First-principles data

compound	case	theory	mean lateral stress (at the highest normal stress, tension positive) [GPa]	shear stress on the boundary plane (at the highest normal stress) [GPa]
Σ5 (210)[001] symmetric tilt grain boundary in fcc Cu	pulled along its normal at 0 K with the lateral lattice held, 30-site bicrystal 3.6 Å across at its narrowest with boundaries 12 Å apart, 450 eV cutoff	r²SCAN	13.2	0.0
interstitial nitrogen impurity at the Σ9 (114)[1-10] symmetric tilt grain boundary in body-centred cubic molybdenum	one N atom per 0.21 nm² of boundary, pulled along its normal at 0 K with the lateral lattice held, 36-site bicrystal 4.5 Å across at its narrowest with boundaries 14 Å apart	r²SCAN	17.5	0.0